Computed values

Q: What does LAK on r2SCAN geometries give for an O atom (bonded to 1 In, 1 Ga and 2 Zn at 1.85 to 2.16 Å) in underdense amorphous InGaZnO4 of density 5.24 g/cm³ (quenched structure 2, no defects) (remark: such values missed their lab check; a learned potential made the glass; the sign means little, as η is near 1)?
A: The ¹⁷O quadrupole coupling constant (C_Q) is 2.48 MHz.

Q: What does r2SCAN meta-GGA give for an O atom (bonded to 3 In and 1 Zn; 3.04 Å from the defect) at an O vacancy holding one H (charge -1; as H on metal; the missing O was bonded to 2 In and 1 Ga; nearest metals Ga at 1.7 Å, In at 2.1 Å, Zn at 2.7 Å, In at 3.4 Å and Zn at 3.5 Å) in amorphous phase of In-Ga-Zn-O with 4:2:3 cation stoichiometry (remark: such values missed their lab check; a learned potential made the glass; it may ionize in a larger cell; metals trap two of the electrons, and in HSE06 such forms are almost never as stable as charge +1; includes a lasting rearrangement of the glass; the sign means little, as η is near 1)?
A: The ¹⁷O quadrupole coupling constant (C_Q) is -2.39 MHz and the quadrupolar asymmetry is 0.95.

Q: What does r2SCAN meta-GGA give for an O atom (bonded to 3 In and 1 Zn; 3.26 Å from the defect) at an O vacancy (charge +2; the missing O was bonded to 2 In and 2 Zn; nearest metals In at 2.4 Å, Zn at 2.5 Å, Zn at 2.5 Å, In at 2.7 Å and Zn at 3.0 Å) in amorphous In-Ga-Zn oxide (In:Ga:Zn = 5:1:3) (remark: such values missed their lab check; a learned potential made the glass)?
A: The ¹⁷O quadrupole coupling constant (C_Q) is 2.21 MHz and the quadrupolar asymmetry is 0.75.

Task: estimate the r2SCAN meta-GGA result for an O atom (bonded to 2 Ga and 1 Zn; 2.71 Å from the defect) at an O vacancy (charge 0; the missing O was bonded to 2 Ga and 2 Zn; nearest metals Ga at 1.5 Å, Ga at 1.7 Å, Zn at 2.5 Å, Zn at 2.6 Å and Ga at 3.3 Å) in amorphous Ga-Zn-O with Ga:Zn = 5:1 (remark: such values missed their lab check; a learned potential made the glass).
Answer: ¹⁷O quadrupole coupling constant (C_Q) 5.80 MHz and quadrupolar asymmetry 0.65

Task: estimate the HSE06 on r2SCAN geometries result for an O atom (bonded to 2 In and 2 Zn; 3.07 Å from the defect) at an O vacancy (charge 0; the missing O was bonded to 2 In and 2 Zn; nearest metals In at 1.7 Å, Zn at 2.2 Å, In at 2.4 Å, Zn at 2.6 Å and Zn at 3.3 Å) in amorphous In-Zn oxide (In:Zn = 2:1) (remark: such values missed their lab check; a learned potential made the glass; the sign means little, as η is near 1).
Answer: ¹⁷O quadrupole coupling constant (C_Q) -0.82 MHz

Task: estimate the r2SCAN with semicore states result for an O atom (bonded to 1 Ga and 3 Zn at 1.90 to 2.02 Å) in amorphous phase of In-Ga-Zn-O with 1:3:2 cation stoichiometry (quenched structure 3, no defects) (remark: such values missed their lab check; a learned potential made the glass).
Answer: ¹⁷O quadrupole coupling constant (C_Q) 3.01 MHz

Q: What does r2SCAN meta-GGA give for an O atom (bonded to 3 Ga; 2.30 Å from the defect) at an O vacancy holding one H (charge -1; as H on metal; the missing O was bonded to 1 In and 2 Ga; nearest metals Ga at 1.5 Å, In at 1.6 Å, Ga at 2.3 Å, Ga at 3.3 Å and Zn at 3.6 Å) in amorphous phase of In-Ga-Zn-O with 1:4:1 cation stoichiometry (remark: such values missed their lab check; a learned potential made the glass; metals trap two of the electrons, and in HSE06 such forms are almost never as stable as charge +1)?
A: The ¹⁷O quadrupole coupling constant (C_Q) is 7.17 MHz and the quadrupolar asymmetry is 0.15.

Q: What does HSE06 on r2SCAN geometries give for an O atom (bonded to 2 In, 1 Ga and 1 Zn at 1.95 to 2.26 Å) in amorphous In-Ga-Zn oxide (In:Ga:Zn = 2:1:2) (defect-free, quenched sample 3) (remark: such values missed their lab check; a learned potential made the glass)?
A: The ¹⁷O quadrupole coupling constant (C_Q) is 2.46 MHz.